Computed values

tetragonal SrTiO₃ in No. 140, Au on the Ti site, charge -1 / r2SCAN meta-GGA (remark: such values missed their lab check, which had only other elements) / initial-state ΔEB(Sr 3d) w.r.t. perfect crystal (avg. of 4 atoms at r = 3.4 Å from defect center, lower-valued of 2 site types at this r): -0.06 eV / initial-state Sr 3d core-level binding energy shift relative to the pristine crystal, averaged over 4 atoms at 3.4 Å from the defect center (higher value of 2 inequivalent site types at that distance): 0.09 eV / initial-state ΔBE(Ti 2p) vs. defect-free crystal (single atom at r = 3.9 Å from defect center): 0.04 eV / Ti 2p core-electron binding energy shift ΔCEBE referenced to defect-free bulk (initial-state model, mean of 2 atoms at a distance of 4.0 Å from the defect centre): -0.69 eV